DFT results

Q: What does DFT (LDA) give for the neutral v$_{\mathrm{Ni}}$ defect (6-fold site) in Ni$_{5}$PtSe$_{8}$ [I-4m2] (28-atom supercell, referenced to the pure elements) (remark: doubtful: it includes the strain energy of another functional's geometry)?
A: The energy of formation is 1.49 eV.

Q: What does DFT (LDA) give for the neutral v$_{\mathrm{Ge}}$ defect in BaGe$_{2}$Mg$_{4}$Si [P4/mmm] (32-atom supercell, referenced to the pure elements) (remark: doubtful: it includes the strain energy of another functional's geometry)?
A: The energy of formation is 1.94 eV.

Q: What does PET-OMat-S (machine-learned potential) give for the neutral Cs$_{\mathrm{K}}$ defect in CsK$_{2}$O$_{8}$P$_{2}$Sc [P-3m1] (28-atom supercell, referenced to the pure elements)?
A: The energy of formation is 0.59 eV.

Task: estimate the DFT (r2SCAN) result for the neutral v$_{\mathrm{C}}$ defect (site 1 of 2) in C$_{2}$NaO$_{2}$ [P2$_{1}$/c] (40-atom supercell, referenced to the pure elements).
Answer: energy of formation 1.09 eV

Q: What does r2SCAN-L give for a neutral Mn vacancy in Ba2IrMnO6 [Fm-3m] (40-atom cell, from the pure elements) (remark: doubtful: it includes the strain energy of another functional's geometry)?
A: The energy of formation is 3.90 eV.

Task: estimate the DFT (r2SCAN) result for a neutral P-on-Co antisite in SrCo2GeP [I4mm] (25-atom cell, from the pure elements).
Answer: energy of formation 1.91 eV

Q: What does PET-OMat-S (machine-learned potential) give for the neutral v$_{\mathrm{Te}}$ defect (site 7 of 7) in Cd$_{8}$SeTe$_{7}$ [R3m] (48-atom supercell, referenced to the pure elements)?
A: The energy of formation is 2.49 eV.

Task: estimate the DFT (r2SCAN) result for the neutral v$_{\mathrm{P}}$ defect (site 4 of 6) in BGa$_{4}$InP$_{6}$ [P1] (24-atom supercell, referenced to the pure elements).
Answer: energy of formation 2.69 eV

Task: estimate the r2SCAN+SOC result for the neutral Cu$_{\mathrm{Sn}}$ defect (5-fold site) in Au$_{2}$CuSn$_{4}$ [C2/m] (28-atom supercell, referenced to the pure elements) (remark: doubtful: it includes the strain energy of another functional's geometry).
Answer: energy of formation 1.14 eV

Q: What does DFT-PBEsol give for the neutral v$_{\mathrm{N}}$ defect (4-fold site) in BaN$_{2}$Ti [P4/nmm] (32-atom supercell, referenced to the pure elements)?
A: The energy of formation is 2.82 eV.

Q: What does DFT-PBEsol give for a neutral V-on-Hf antisite (site 1 of 2) in Hf4VC5 [I4/mmm] (50-atom cell, from the pure elements)?
A: The energy of formation is 1.22 eV.

Task: estimate the AM05 result for the neutral P$_{\mathrm{i}}$ defect in AlIn$_{7}$P$_{8}$ [Fmm2] (32-atom supercell, referenced to the pure elements) (remark: doubtful: it includes the strain energy of another functional's geometry).
Answer: energy of formation 3.13 eV

Q: What does hybrid DFT (HSE06) give for the neutral v$_{\mathrm{As}}$ defect (site 1 of 2) in Al$_{3}$As$_{4}$In$_{2}$Sb [I-4m2] (30-atom supercell, referenced to the pure elements) (remark: doubtful: it includes the strain energy of another functional's geometry)?
A: The energy of formation is 3.67 eV.

Task: estimate the N12 result for the neutral v$_{\mathrm{Ge}}$ defect (10-fold site) in Ge$_{2}$HfSi$_{6}$Ti$_{3}$ [C2] (36-atom supercell, referenced to the pure elements) (remark: doubtful: it includes the strain energy of another functional's geometry).
Answer: energy of formation 3.04 eV

Q: What does r2SCAN+rVV10 give for the neutral v$_{\mathrm{Sn}}$ defect (next to 3 In, 4 Ni and 2 Rh) in In$_{3}$Ni$_{5}$RhSn$_{3}$ [Pmm2] (24-atom supercell, referenced to the pure elements) (remark: doubtful: it includes the strain energy of another functional's geometry)?
A: The energy of formation is 2.22 eV.

Task: estimate the PET-OMAD-S (machine-learned potential) result for a neutral Pt-on-Pd antisite (site 1 of 2) in PtPd3Te8 [C2/m] (36-atom cell, from the pure elements).
Answer: energy of formation -0.12 eV

Task: estimate the hybrid DFT (HSE06) result for the neutral Rh$_{\mathrm{Sn}}$ defect in Rh$_{3}$Sn [P6$_{3}$/mmc] (supercell of 24 atoms, under tin-rich conditions) (remark: doubtful: it includes the strain energy of another functional's geometry).
Answer: energy of formation 3.04 eV

Task: estimate the PET-OMat-S (machine-learned potential) result for the neutral v$_{\mathrm{Zr}}$ defect (15-fold site) in MgNZr$_{3}$ [Cmcm] (30-atom supercell, referenced to the pure elements).
Answer: energy of formation 2.92 eV

Task: estimate the DFT (LDA) result for a neutral Ga interstitial in Ga2AlNP2 [Cm] (36-atom cell, from the pure elements) (remark: doubtful: it includes the strain energy of another functional's geometry).
Answer: energy of formation 0.93 eV

Q: What does hybrid DFT (HSE06) give for a neutral Sb-on-Bi antisite in Na2BiSbTe4 [P2/m] (32-atom cell, from the pure elements) (remark: doubtful: it includes the strain energy of another functional's geometry)?
A: The energy of formation is 0.43 eV.

Q: What does DFT-PBEsol give for the neutral v$_{\mathrm{La}}$ defect in CoCrLa$_{2}$O$_{6}$ [R-3] (40-atom supercell, referenced to the pure elements)?
A: The energy of formation is 7.68 eV.

Task: estimate the hybrid DFT (HSE06) result for the neutral v$_{\mathrm{Ga}}$ defect in GaOZr$_{3}$ [Cmcm] (30-atom supercell, referenced to the pure elements) (remark: doubtful: it includes the strain energy of another functional's geometry).
Answer: energy of formation 3.15 eV

Task: estimate the hybrid DFT (HSE06) result for the neutral Pd$_{\mathrm{Si}}$ defect in PPd$_{8}$Si$_{2}$ [P-1] (33-atom supercell, referenced to the pure elements) (remark: doubtful: it includes the strain energy of another functional's geometry).
Answer: energy of formation 3.30 eV

Q: What does hybrid DFT (HSE06) give for the neutral O$_{\mathrm{i}}$ defect in Ga$_{2}$InY$_{5}$ [I4/mcm] (32-atom supercell, referenced to the pure elements) (remark: doubtful: it includes the strain energy of another functional's geometry)?
A: The energy of formation is -6.33 eV.

Q: What does PET-MAD-S 1.6 (machine-learned potential) give for the neutral v$_{\mathrm{Ir}}$ defect in IrNZr$_{3}$ [Cmcm] (30-atom supercell, referenced to the pure elements)?
A: The energy of formation is 2.77 eV.

Q: What does hybrid DFT (HSE06) give for the neutral Au$_{\mathrm{Pd}}$ defect in AuBiPdSn [P3m1] (36-atom supercell, referenced to the pure elements) (remark: doubtful: it includes the strain energy of another functional's geometry)?
A: The energy of formation is 0.97 eV.

Q: What does DFT (r2SCAN) give for a neutral Ca-on-In antisite in CaPd4In2Sn [R-3m] (32-atom cell, from the pure elements) (remark: doubtful)?
A: The energy of formation is -0.24 eV.

Task: estimate the SCAN result for a neutral Li interstitial in MgSn2HgTe4 [P2/m] (32-atom cell, from the pure elements) (remark: doubtful: it includes the strain energy of another functional's geometry).
Answer: energy of formation -0.98 eV

Task: estimate the rVV10 result for the neutral H$_{\mathrm{i}}$ defect in AgLaSe$_{3}$Sr [Cmcm] (36-atom supercell, referenced to the pure elements) (remark: doubtful: it includes the strain energy of another functional's geometry).
Answer: energy of formation 1.79 eV

Task: estimate the DFT-PBEsol result for a neutral Mg vacancy (site 3 of 3) in Mg3Ru [I4/mmm] (32-atom cell, Ru-rich).
Answer: energy of formation 1.31 eV

Task: estimate the PET-OMat-S (machine-learned potential) result for a neutral Pt vacancy in Zr6PtIn [Pm-3] (32-atom cell, from the pure elements).
Answer: energy of formation 4.41 eV

Q: What does hybrid DFT (HSE06) give for the neutral v$_{\mathrm{Al}}$ defect in Al$_{8}$Cu$_{3}$Ru [Pm-3m] (24-atom supercell, referenced to the pure elements) (remark: doubtful: it includes the strain energy of another functional's geometry)?
A: The energy of formation is 2.22 eV.